{"formula": "(001) Al3 Cr2 surface", "sg": "P4132, no. 213", "case": "film 6.5 angstroms in thickness", "xc": "PBEsol+DMFT", "calculated band gap [eV]": 0.00}
{"formula": "Te6 Ti3 V1", "sg": "R-3, no. 148", "case": "Ti-site Hf (Hf_Ti) (6-fold site), sublattice concentration 1/12", "xc": "r2SCAN", "remark": "doubtful: the cell isn't fully relaxed", "density of states within about 0.4 eV of the Fermi level [states/eV per atom]": 0.553, "spin polarisation near the Fermi level [%]": 62.66, "net spin moment of the cell [μB]": 19.88, "largest spin moment on one atom [μB]": 2.539}
{"formula": "(11-20) Cl6 Ir1 Mg1 Rb1 surface", "sg": "P312, no. 149", "case": "film 12.5 angstroms in thickness", "xc": "HSEsol+SOC", "calculated band gap [eV]": 2.35}
{"formula": "RbNa5As2", "sg": "Immm", "case": "neutral As vacancy, 32-atom cell", "xc": "r2SCAN", "remark": "doubtful", "net spin moment of the cell [μB]": 0.926}
{"formula": "As1 Au1 La1", "case": "film, in (11-20) orientation,, slab thickness of about 9 Å, indexed in the ordered cell, Au atoms nearest the surface replaced with Ni", "xc": "HISS", "remark": "doubtful: this k-mesh is coarse for a metal", "work function [eV]": 3.05}
{"formula": "Cu2 S4 Ti1 Zn1", "sg": "Pmn21, no. 31", "xc": "rVV10", "remark": "doubtful: it includes the strain energy of another functional's geometry", "energy of formation [eV per atom]": -0.86}
{"formula": "(100) Al2 Au2 Zr1 surface", "sg": "P4/nmm, no. 129", "case": "film 4.1 angstroms in thickness", "xc": "HSE06", "calculated band gap [eV]": 0.00}
{"formula": "CsCl-type thorium monoselenide", "xc": "PBEsol", "density of states within about 0.2 eV of the Fermi level [states/eV per atom]": 0.551, "mean Fermi velocity [10⁵ m/s]": 5.708}